Computed values

Task: estimate the r2SCAN+rVV10 result for one HF molecule in a-SiO2 after densification (transition-state structure in the ring of 10 Si and 10 O forming one cell's limiting constriction, whose centre lies 1.78 Å from the nearest atom of the undistorted network, shortest contact 1.57 Å from guest H to host O) (remark: the glass is a bond-switching model).
Answer: net charge of the molecule from Bader analysis -0.05 e, molecular bond length d 0.961 angstrom, maximum atomic displacement of the glass 0.60 angstrom and deformation energy of the glass 0.61 eV

Task: estimate the ωB97M-V/SMD//B3LYP-D4 result for the second transition state in the aqueous oxidation of the Si-Ge bond of Si(GeH3)2(OH)-GeH3 (a cluster model of SiGe) by peracetic acid (3 further explicit waters, etchant at 1 mol/L, multistep oxidation; at this point: Ge-O forms, Si-Ge breaks and O-O breaks).
Answer: Wiberg bond index (WBI) for the Si-Ge bond to the departing group 0.77, intrinsic atomic orbital partial charge on the central silicon atom 0.86 e and IAO atomic charge on the departing Ge atom 0.17 e

Q: What does r2SCAN+rVV10 give for the reaction N-H* + Ta(NMe2)5 → N-Ta(NMe2)4* + HNMe2 (first ligand exchange) on β-Si3N4(0001) substrate with reactive-site densities of 6.0 NH2/nm² and 6.0 NH/nm² (periodic surface cell, 1.50 nm²)?
A: The Bader charge of reacting H (TS) is 0.48 e and the Bader charge of reacting Ta (TS) is 2.69 e.

Q: What does B3LYP-D4/C-PCM with no outer waters give for aqueous [Zn(P2O7)(H2O)4]²⁻ (octahedral, singlet, ligand bound by 2 phosphoryl O; ligand, in any protonation state: pyrophosphate)?
A: The highest harmonic vibrational frequency is 3831 cm^-1.

Task: estimate the HSE06 result for the arsenic interstitial (As_i) in O1 Zn1.
Answer: As–O nearest-neighbour bond length for charge +3 1.78 angstrom, As–O nearest-neighbour bond length for charge +1 1.86 angstrom and As–O nearest-neighbour bond length for charge 0 1.78 angstrom

Q: What does ωB97M-V//ωB97X-D3(BJ) give for the gas-phase dissociative ionization e⁻ + POCl3 → POCl2⁺ + Cl + 2 e⁻ (remark: not checked against measurements)?
A: The Eth (thermochemical, 0 K) is 12.54 eV.

Q: What does r2SCAN+rVV10 give for a free-standing (01-11) film of 6 cation layers cut from hexagonal (P-3m1) La2O3 (3.9 × 3.9 × 6.1 Å cell setting, -2% equibiaxial strain, adsorbate-free) (remark: not checked against measurements)?
A: The interlayer separation Δz between cation planes 1 and 2 (plane 1 at the surface, two-face average) is 2.992 angstrom, the interlayer separation Δz between cation planes 2 and 3 (plane 1 at the surface, two-face average) is 3.092 angstrom and the interlayer separation Δz between cation planes 3 and 4 (plane 1 at the surface, two-face average) is 3.026 angstrom.

Q: What does B3LYP-D4/C-PCM with no outer waters give for aqueous [TeOF(OH)4]⁻ (octahedral, singlet)?
A: The r(O–H) for the most positive H is 0.974 angstrom, the zero-point energy is 152.3 kJ mol⁻¹ and the number of atoms directly bonded to the tellurium atom is 6.

Task: estimate the r2SCAN ΔSCF result for a Ti atom (bonded to 2 O at 2.11 to 2.48 Å and 3 Al at 2.75 to 3.00 Å; bonded to the added O; in the electrode's outer plane) at O on C's site (2.1 Å into the electrode from the electrode's outer plane) in a stack of Ti3AlC(001)/m-HfO2(001)/Ti3AlC(001) stack (remark: atoms' shifts narrowly missed their lab check; one small model of the interface; the stack's own moments are left out).
Answer: Ti 2p3/2 core-level binding energy referenced to EF and calibrated against one experimental peak 454.31 eV and EB(Ti 2p) − mean EB(Ti 2p, defect-free electrode interior) 0.13 eV

Task: estimate the r2SCAN+rVV10 result for the etch step (*Si)(*SiH)2SiH + NH3(g) → (*SiH)2SiH(NH2) + *SiH (NH3 breaking the Si-Si back bond) on Si(110) surface with each topmost Si atom bonded to one H atom (supercell cross-section 1.25 nm²).
Answer: final-state length of the newly formed Si–N bond 1.72 angstrom and final-state length of the newly formed Si–H bond 1.49 angstrom

Task: estimate the r2SCAN result for an O atom (bonded to 2 Ga and 2 Zn; 2.69 Å from the defect) at an O vacancy (charge 0; the missing O was bonded to 1 In and 2 Ga; nearest metals In at 1.5 Å, Ga at 1.7 Å, Ga at 2.8 Å, Zn at 3.2 Å and Zn at 3.3 Å) in a-InGaZnO (In:Ga:Zn = 2:1:1) (remark: such values missed their lab check; a learned potential made the glass).
Answer: electric quadrupole coupling constant C_Q of the O-17 nucleus -4.16 MHz and quadrupole asymmetry parameter η 0.34

Q: What does HSE06+rVV10 on r2SCAN+rVV10 geometries give for single K atom on S-deficient freestanding monolayer 1T-TiS2, with a closest pair of S atoms removed from the top and bottom surfaces (remark: not checked against measurements; the empty opening is metastable)?
A: The energy barrier for passing through the monolayer from the landing site is 2.34 eV.

Task: estimate the B2GP-PLYP-D3(BJ)//ωB97X-D3(BJ) result for F atom elimination from CH2F2 upon gas-phase electron capture to leave the CH2F⁻ anion (remark: not checked against measurements).
Answer: Eth (thermochemical, 0 K) 4.91 eV

Task: estimate the LDA result for B-doped wurtzite AlN with B on 8.33% of cation sites ((0001)-oriented film at 0% biaxial strain, single Al44B4N48 special quasirandom structure, monodomain) (remark: the same calculation in r2SCAN+rVV10 missed its lab check).
Answer: piezoelectric charge constant d33,f of a clamped film, perpendicular to the film plane 4.11 pm/V

Task: estimate the PBE0-D3(BJ)//ωB97X-D3(BJ) result for the gas-phase dissociative electron attachment e⁻ + ZnEt2 → ZnEt⁻ + C2H5 (remark: not checked against measurements).
Answer: Eth (thermochemical, 0 K) 1.95 eV

Q: What does B2GP-PLYP-D3(BJ)//ωB97X-D3(BJ) give for the gas-phase dissociation CoCp(CO)(N2) → CoCp(N2) + CO (remark: not checked against measurements; a ground state's spin is unsure)?
A: The bond dissociation energy (BDE) at 0 K is 1.99 eV.

Task: estimate the ωB97M-V/SMD//B3LYP-D4 result for the reaction of H2O with SiH2(OH)(PH2) in water to give SiH2(OH)2 and PH3 (1 M in pure H2O, no dissociation, no explicit solvent waters) (remark: checked against only a few measurements).
Answer: Gibbs free energy of reaction at 25 °C -88.4 kJ mol⁻¹ and reaction electronic energy -73.3 kJ mol⁻¹

Task: estimate the B3LYP-D4/C-PCM with no outer waters result for [Ru(HSO4)(H2O)5]²⁺(aq) (octahedral, doublet, ligand bound by 1 sulfuryl O, protonated at sulfuryl O; ligand, in any protonation state: sulfate).
Answer: r(O–H) for the most positive H 0.976 angstrom, zero-point energy 416.7 kJ mol⁻¹ and number of atoms directly bonded to the ruthenium atom 6

Task: estimate the B3LYP-D4/C-PCM result for the Si-N cleavage reaction in the SiN_x wet etch by aqueous HF (model cluster Si(NH2)3-NHSiF3) (explicit solvation by 3 further H2O, 1 mol dm⁻³ etchant, by an associative mechanism) (remark: this method missed its lab check; probably overstates the barrier, as another protonated group would leave first; ωB97M-V's Si-N barriers are far below those from measured etch rates).
Answer: ΔG at 25 °C from the lower to the upper of the two points defining the ωB97M-V barrier 89.1 kJ mol⁻¹

Q: What does RPBE on rescaled PBEsol geometries give for S atom adsorption on the (111) surface of cubic Cu in Fm-3m (non-reconstructed (557) vicinal, terraces 12.4 Å across bounded by close-packed type-A steps (square-faceted risers), S line density 1 per 7.6 Å of step) (remark: not checked against measurements)?
A: The terrace-to-step segregation energy (lowest-energy site on each, positive for enrichment at steps) is 0.32 eV, the ΔE_step per unit step length (S, terrace → step) is -41 meV/Å, the dilute-limit Boltzmann estimate of log10(best step site occupancy/best terrace site occupancy) at 25 °C is 5.4, the dilute-limit Boltzmann estimate of log10(best step site occupancy/best terrace site occupancy) at 200 °C is 3.4 and the dilute-limit Boltzmann estimate of log10(best step site occupancy/best terrace site occupancy) at 400 °C is 2.4.

Task: estimate the HSE06 (relaxed in HSE06) result for an O vacancy in amorphous In-Ga-Zn oxide (In:Ga:Zn = 1:1:2) (162-atom sample no. 4) (remark: a learned potential made the glass; not checked against measurements; the RPA puts such levels lower in energy).
Answer: depth of the thermodynamic transition level ε(+2/0) below the CBM, using the most stable site for each charge 0.16 eV

Q: What does r2SCAN give for an O atom (bonded to 4 In; 3.38 Å from the defect) at interstitial H (charge -1; as H on metal; nearest metals In at 1.8 Å, In at 2.2 Å, In at 2.5 Å, In at 3.0 Å and In at 3.1 Å) in a-In-Ga-O (cation ratio In:Ga = 3:1) (remark: not checked against measurements; a learned potential made the glass; usually not the lowest form at this charge; without the cell's charged background, about 0.2 eV higher per unit of positive charge; with the core hole its sign may differ)?
A: The initial-state O 1s core-level shift (CLS) from the mean O binding energy in the defect-free film is 0.40 eV and the initial-state O 1s core-level binding energy shift relative to the same atom in the defect-free structure is -0.01 eV.

Task: estimate the ωB97X-D3(BJ) result for gaseous Sn(NH2)3 (name: triamidotin).
Answer: ZPE 2.061 eV

Task: estimate the CCSD(T)//PBE0-D3(BJ) result for the gas-phase reaction TeHCl → TeCl + H (remark: spin-orbit coupling is treated only roughly).
Answer: bond dissociation enthalpy at 298 K 256.8 kJ mol⁻¹

Task: estimate the DD-PBE0 result for oxygen vacancy (V_O) in amorphous gallium zinc oxide with Ga:Zn = 2:1 (simulation cell of 168 atoms, sample ID 2, Fermi level at the conduction band bottom, energies vs. ½O2) (remark: a learned potential made the glass; not checked against measurements).
Answer: ΔEf of the most stable configuration among the sites, q = +2 4.59 eV and ΔEf of the most stable configuration among the sites, q = 0 2.95 eV

Task: estimate the r2SCAN on r2SCAN+rVV10 geometries result for a free-standing (111) film of 5 cation layers cut from polar orthorhombic (Pca21) ZrO2 (polar axis c, with 4 H2O taken up on each face per 46 Å² cell) (remark: not checked against measurements; some molecules are loosely bound and turn easily; sensitive to the arrangement of H).
Answer: E_vac at the face with positive polarisation charge referenced to E_vac at the face with negative polarisation charge -3.08 eV

Q: What does HSE06 on r2SCAN geometries give for a Zn atom (bonded to 6 O at 1.98 to 2.42 Å) in a-InGaZnO4 cooled at a rate of 270 × 10¹² K/s (melt-quench model no. 7, without defects) (remark: such values missed their lab check; a learned potential made the glass)?
A: The ⁶⁷Zn C_Q is -22.8 MHz.

Task: estimate the RPBE//rev-vdW-DF2 result for the elementary step Al(CH3)F2* → AlF2* + CH3* on NiAl(110) with mixed Al/Ni termination (remark: this method puts whole depositions too far uphill).
Answer: reaction energy for separately adsorbed reactants and products 0.78 eV

Task: estimate the HSE06 result for an arsenic dopant on an oxygen site (AsO) in triclinic ordered Hf0.5Zr0.5O2 in P-1 (at the 2i position of the ordered alloy, a site surrounded by 1 Hf, 2 Zr and 1 O atoms at 2.20 Å on average, with chemical potentials set to their elemental values) (remark: an unsure finite-size correction; not checked against measurements).
Answer: defect formation energy at the valence band maximum (q = +5) -4.22 eV

Q: What does r2SCAN+rVV10 give for w-Al0.75Sc0.25N with 12.5% Zr and 4.17% compensating vacancies on the cation sublattice (zero stress, one Al28Sc12Zr6N48 special quasirandom structure (SQS))?
A: The static dielectric constant perpendicular to c at fixed strain is 10.33 and the static relative permittivity εr along c at constant strain is 17.28.

Task: estimate the rev-vdW-DF2 result for AbA/BcB/CaC-stacked 3-layer MoS2 (stacking sequence read from the bottom up, capital letters denote anions) (remark: not checked against measurements).
Answer: difference in mean electrostatic potential at the atomic sites (layer 2 minus layer 1, counted from the bottom) -53.1 mV and difference in mean electrostatic potential at the atomic sites (layer 3 minus layer 2, counted from the bottom) -71.3 mV

Q: What does r2SCAN+rVV10 give for the reaction Ru(PhEt)(Et-chd) → Ru(PhEt)* + Et-chd* (Ru(PhEt)(Et-chd) = (1-ethyl-1,4-cyclohexadiene)(ethylbenzene)ruthenium) at a full inhibitor layer of butylphosphonic acid (bound by BuPO3H2 → PC4H10O3* + ½ H2; 5.7 per nm²) on bare Ru(0001) (1.57 nm² cell) (remark: not checked against measurements; a surface atom is drawn up, over an unknown barrier; crowded by its periodic images; from a constrained structure, not a true saddle; its electronic state is in doubt; the reference layer relaxed to a lower form)?
A: The reaction barrier from the adsorbed state is 7.57 eV.